Calculated properties

Q: What does DFT-r2SCAN give for RuReO4 [Pc]?
A: The largest site-resolved magnetic moment is 0.29 Bohr magnetons, the magnetisation μ0M is 0.00 T, the magnitude of the spin polarisation of the Fermi-level density of states is 0.0 % and the energy by which FM order is favored over the best competing order is -16 meV per magnetic atom.

Task: estimate the DFT-r2SCAN result for NiRb₂P₂ [Immm] (remark: the magnetic order is undecided).
Answer: largest site-resolved magnetic moment 0.39 Bohr magnetons, magnetisation μ0M 0.09 T, magnitude of the spin polarisation of the Fermi-level density of states 76 % and energy by which FM order is favored over the best competing order 2 meV per magnetic atom